First-principles data

alpha-Al2O3 in R-3c, Hg_Al, charge +1, spin 1, about C3 symmetry, nucleus: O with 4 Al at 1.86 to 1.98 Å, 4.74 Å from the atom with the most spin, mean of 3 alike by PBEsol on HSE06 geometries -> ¹⁷O A_iso -1.89 MHz, axial component of the ¹⁷O hyperfine tensor, (A∥ − A_iso)/2 -2.76 MHz, ¹⁷O NQCC 1.92 MHz, ∫(ρ↑ − ρ↓) dV over the atom's Voronoi cell 0.033 electrons
cubic Y2O3 in Ia-3, Al on Y's site next to N on O's site, charge 0, spin 1/2, on the Y site with 6 O at a mean 2.28 Å, about C1 symmetry, nucleus: O with 1 Al at 1.85 Å and 3 Y at 2.33 to 2.41 Å, 2.9 Å from the atom with the most spin by HSE06 hybrid DFT -> ¹⁷O A_iso -5.54 MHz, axial component of the ¹⁷O hyperfine tensor, (A∥ − A_iso)/2 -3.29 MHz, ¹⁷O NQCC -1.63 MHz, nuclear quadrupole coupling asymmetry η 0.53, ∫(ρ↑ − ρ↓) dV over the atom's Voronoi cell 0.018 electrons, PAW-sphere s spin population of the atom 0.001 electrons